Simulation summary

GGA-PBEsol gives a Ta-for-Ti substitution (Ta<sub>Ti</sub>) (site 1 of 3) in trigonal Ti<sub>10</sub>Ga<sub>6</sub>C (space group No. 162) (10% Ta) an average DOS within approximately ±0.4 eV of the Fermi level of 0.850 states/eV per atom.
LDA gives a P-for-As substitution (P<sub>As</sub>) in trigonal Sc<sub>3</sub>AsS<sub>2</sub> (space group No. 164) (1 in 4) an average DOS within approximately ±0.4 eV of the Fermi level of 0.458 states/eV per atom.
OFR2 predicts that Cu3Au-type VIr<sub>3</sub> has an average DOS within approximately ±0.4 eV of the Fermi level of 0.629 states/eV per atom.
r2SCAN+SOC predicts that a neutral Ru-on-Si antisite (site 3 of 3) in Ru3PtPd2Si3 (space group Pm) (36-atom cell) has an average DOS within approximately ±0.4 eV of the Fermi level of 0.659 states/eV per atom.